{"compound": "TiCu", "space_group": "#12", "method": "DFT-LDA", "electronic density of states near the Fermi level (within about 0.2 eV) [states/eV per atom]": 1.389, "maximum atom-resolved spin moment [μB]": 0.001}
{"compound": "ordered InGa0.5Al0.5Se3", "space_group": "#146", "system": "+2.25% uniaxial strain along [0001]", "method": "DFT (PBEsol)", "remark": "doubtful", "electronic density of states near the Fermi level (within about 0.2 eV) [states/eV per atom]": 0.015}